Calculated properties

PBEsol with a finer k-mesh on r2SCAN+rVV10 geometries run on W(110)/w-Al0.67Sc0.33N(0001)/W(110) capacitor in short circuit, 8 cation planes thick, ordered alloy with zigzag chains of the rarer cation, bcc W strained to fit the film, abrupt single-domain model, with 2/3 N added for each outermost cation at its top interface, at the bottom electrode (remark: the same calculation in r2SCAN+rVV10 missed its lab check; an electrode reconstructed; includes any change in the interface's bonding) finished: change in the electron barrier on polarization switching (pointing away from the electrode minus toward it) = -0.43 eV